DFT results

1. Ir(111) with Mo in a quarter of its top layer: DFT-PBEsol (remark: the added element's arrangement is assumed) work function Φ 5.45 eV
2. Ru (P6_3/mmc), (3-1-20)-oriented surface, vicinal, unreconstructed, terrace plane: (10-10), terrace termination: short d12, edge termination: lowest PBEsol energy, min. CN: 7 (Ru): RPBE on rescaled PBEsol geometries (remark: not checked against measurements) work function Φ 4.32 eV; vs expt.: Ru (hcp, P63/mmc): work function 4.71 eV (298 K)
3. Cu (Fm-3m), cleavage through a sheet of interstitial H in the (111) plane, 6.03 H per nm² or 1 per 3 primitive cells of the plane, neutral cell, cut between atomic planes 2.06 Å apart, with H on the relaxed surface after cleaving: DFT (r2SCAN) work function Φ (of the face with H) 4.84 eV
4. Rh(111) with a top layer of composition Rh0.75Ru0.25: RPBE (remark: the added element's arrangement is assumed) work function Φ 4.96 eV
5. PdAl (P2_13), (201)-oriented surface, outer planes as cut: Pd/Pd/Pd/Pd at depths of 0.0/0.2/0.6/0.8 Å: optB88-vdW//rev-vdW-DF2 (remark: not checked against measurements) work function Φ 4.58 eV
6. Al (Fm-3m), (11 -1 1) surface, unreconstructed, vicinal to (100): LDA on rescaled PBEsol geometries (remark: not checked against measurements) work function Φ 4.37 eV
7. NiSi (Pnma), (011)-oriented surface, outer planes as cut: Si2/Ni2/Ni2/Si2 at depths of 0.0/0.8/1.1/1.9 Å, axes: 5.2 × 3.4 × 5.6 Å: r2SCAN+rVV10//rev-vdW-DF2 (remark: not checked against measurements) work function Φ 4.82 eV; vs expt.: NiSi (Pnma): work function 4.82 eV
8. NiSi2 (Fm-3m), (211)-oriented surface: optB88-vdW//rev-vdW-DF2 (remark: not checked against measurements) work function Φ 5.01 eV; vs expt.: NiSi2 (Fm-3m): work function 5.03 eV